Simulation summary

Zr2Co2Ga [No. 71] | DFT (r2SCAN) | mean spins with what they induce (Co): 0.78 μB
four-layer hexagonal barium ruthenium trioxide | DFT (r2SCAN) | mean spins with what they induce (Ru): 1.65 μB
MnP2O8 [No. 15] | r2SCAN+U | mean spins with what they induce (Mn): 3 μB
NiScF5 [No. 15] | r2SCAN+U | mean spins with what they induce (Ni): 2 μB